DFT results

formula & space group & case & theory & remark & result \\
\hline
phi-AgIn$_2$ & - & -4.5% biaxial strain parallel to (110) & LDA & - & density of states within about 0.2 eV of the Fermi level 0.344 states/eV per atom; mean in-plane stress, positive in tension -6.030 GPa \\
SrPd7 & Fm-3m & on the lattice of CaPd7 & HSE06 & - & density of states within about 0.2 eV of the Fermi level 0.954 states/eV per atom \\
ZrRuGa & Imma & - & HSE06 & - & density of states within about 0.2 eV of the Fermi level 0.734 states/eV per atom \\
Ag4SnSb & P4/mmm & +0.5% biaxial strain in the (110) plane & r2SCAN+SOC & - & density of states within about 0.2 eV of the Fermi level 0.332 states/eV per atom; energy relative to the unstrained cell 0.280 meV/atom; mean in-plane stress, positive in tension 0.444 GPa \\
TiAl$_5$ & Amm2 & - & SOGGA11 & - & density of states within about 0.2 eV of the Fermi level 0.605 states/eV per atom; Drude plasma energy (mean over directions) 5.257 eV; resistivity times mean free path, ρλ (mean over directions) 11.13 10⁻¹⁶ Ω m² \\
TbSF & P4/nmm & - & HSE06 & - & density of states within about 0.2 eV of the Fermi level 1.066 states/eV per atom; spin polarisation near the Fermi level -100 %; largest spin moment on one atom 5.964 μB \\
MnNi$_2$ & Fd$\bar{3}$m & - & r2SCAN & not the ground state & density of states within about 0.2 eV of the Fermi level 0.779 states/eV per atom; spin polarisation near the Fermi level -60.72 %; largest spin moment on one atom 4.029 μB \\
Zn4SSe2Te & Cmmm & - & LDA & - & density of states within about 0.2 eV of the Fermi level 0.282 states/eV per atom \\
LaRuIrGa2 & I-4m2 & - & PBEsol & - & density of states within about 0.2 eV of the Fermi level 0.430 states/eV per atom; shear modulus (Hill average) 40.48 GPa; Young's modulus (Hill average) 109.9 GPa; elastic constant C11 181.8 GPa; elastic constant C12 112.6 GPa; elastic constant C13 97.37 GPa \\
TiPtAuAg & I$\bar{4}$m2 & - & r2SCAN & doubtful: the average over energy may be far from the value at the Fermi level itself, and can even change the other way & density of states within about 0.2 eV of the Fermi level 0.745 states/eV per atom; mean Fermi velocity 1.868 10⁵ m/s \\
MoP & P$\bar{6}$m2 & sheared by +3.6% between the [11$\bar{2}$0] and [0001] axes & HSE06 & - & density of states within about 0.2 eV of the Fermi level 0.287 states/eV per atom; mean Fermi velocity 7.873 10⁵ m/s; energy relative to the unstrained cell 10.90 meV/atom; shear stress 6.882 GPa \\
RuCu$_5$ & R32 & - & PBEsol & - & density of states within about 0.2 eV of the Fermi level 0.825 states/eV per atom; shear modulus (Hill average) 58.23 GPa; Young's modulus (Hill average) 158.5 GPa; elastic constant C11 284.4 GPa; elastic constant C12 170.5 GPa; elastic constant C13 120.2 GPa \\
V$_3$S$_2$ & I4/mmm & - & optB88-vdW & - & density of states within about 0.2 eV of the Fermi level 0.694 states/eV per atom \\
Sr$_2$CuZn & R3m & - & r2SCAN+SOC & - & density of states within about 0.2 eV of the Fermi level 0.670 states/eV per atom; mean Fermi velocity 5.111 10⁵ m/s \\
V$_2$MoCr & Fm$\bar{3}$m & +0.75% [110] uniaxial strain & LDA & - & density of states within about 0.2 eV of the Fermi level 0.732 states/eV per atom; mean Fermi velocity 5.762 10⁵ m/s; energy relative to the unstrained cell 0.407 meV/atom; uniaxial stress, positive in tension 1.268 GPa \\
Zr$_2$CAs & P6$_3$/mmc & constrained to the Ti$_2$CAs lattice & LAK & - & density of states within about 0.2 eV of the Fermi level 0.513 states/eV per atom \\
Sc4As3Se & Cmmm & - & optB86b-vdW & - & density of states within about 0.2 eV of the Fermi level 0.256 states/eV per atom \\
GdSnN & P4/nmm & - & optB86b-vdW+U & - & density of states within about 0.2 eV of the Fermi level 0.519 states/eV per atom; spin polarisation near the Fermi level 7.30 %; largest spin moment on one atom 6.829 μB \\
ScNi$_2$P$_2$ & P$\bar{3}$m1 & - & vdW-DF3-opt2 & doubtful: the average over energy may be far from the value at the Fermi level itself, and can even change the other way & density of states within about 0.2 eV of the Fermi level 0.775 states/eV per atom \\
SrMn2P2 & P-3m1 & - & PBEsol+SOC & - & density of states within about 0.2 eV of the Fermi level 0.677 states/eV per atom; largest spin moment on one atom 1.786 μB; largest orbital moment on one atom, in size 0.010 μB \\
TaVCN & P6$_3$mc & - & PBEsol & - & density of states within about 0.2 eV of the Fermi level 0.421 states/eV per atom; shear modulus (Hill average) 184.6 GPa; Young's modulus (Hill average) 462.3 GPa; elastic constant C11 566.1 GPa; elastic constant C12 171.2 GPa; elastic constant C13 177.7 GPa \\
W2MoGeC4 & P3m1 & -1% biaxial strain in the (11-20) plane & r2SCAN+rVV10 & - & density of states within about 0.2 eV of the Fermi level 0.479 states/eV per atom; energy relative to the unstrained cell 2.746 meV/atom; mean in-plane stress, positive in tension -3.645 GPa \\
Ta$_3$Ni & Pm$\bar{3}$n & - & TM & - & density of states within about 0.2 eV of the Fermi level 0.992 states/eV per atom \\
WFe3 & Pm-3m & - & r2SCAN+SOC & - & density of states within about 0.2 eV of the Fermi level 0.556 states/eV per atom; largest spin moment on one atom 1.683 μB; largest orbital moment on one atom, in size 0.051 μB \\
V$_2$AuCu & P4mm & - & HSE06 & - & density of states within about 0.2 eV of the Fermi level 0.694 states/eV per atom; mean Fermi velocity 3.589 10⁵ m/s \\
FeB-type HfSi & - & +1.5% biaxial strain parallel to (100) & PBEsol & - & density of states within about 0.2 eV of the Fermi level 0.222 states/eV per atom; energy relative to the unstrained cell 6.560 meV/atom; mean in-plane stress, positive in tension 4.163 GPa \\
LuRuIn$_5$ & P4/mmm & - & PBEsol & - & density of states within about 0.2 eV of the Fermi level 0.395 states/eV per atom; shear modulus (Hill average) 38.49 GPa; Young's modulus (Hill average) 100.1 GPa; elastic constant C11 142.2 GPa; elastic constant C12 40.82 GPa; elastic constant C13 65.51 GPa \\
La3SnN & Imm2 & - & PBEsol & - & density of states within about 0.2 eV of the Fermi level 0.696 states/eV per atom; shear modulus (Hill average) 19.45 GPa; Young's modulus (Hill average) 52.06 GPa; Drude plasma energy (mean over directions) 2.743 eV; resistivity times mean free path, ρλ (mean over directions) 23.98 10⁻¹⁶ Ω m²; Poisson's ratio (Hill average) 0.339 \\
BaCdIn$_3$ & I4mm & - & WC & - & density of states within about 0.2 eV of the Fermi level 0.394 states/eV per atom \\
LaAg$_2$Al$_2$ & I4/mmm & under 1.5 GPa & PBEsol & - & density of states within about 0.2 eV of the Fermi level 0.632 states/eV per atom \\
CaCu$_2$In & Fm$\bar{3}$m & - & PBEsol & - & density of states within about 0.2 eV of the Fermi level 0.463 states/eV per atom; mean Fermi velocity 7.284 10⁵ m/s; shear modulus (Hill average) 24.87 GPa; Young's modulus (Hill average) 66.90 GPa; elastic constant C11 102.9 GPa; elastic constant C12 56.56 GPa \\
Ba$_2$Cu$_3$ & R$\bar{3}$m & - & r2SCAN+SOC & - & density of states within about 0.2 eV of the Fermi level 0.503 states/eV per atom \\